DFT results

formula	symmetry	method	computed widest gap in the density of states around EF [eV]	computed E_LUMO − E_HOMO [eV]
LiBaP	P6̄2m, hexagonal	PBE0+D3(BJ)-ATM	2.136	2.136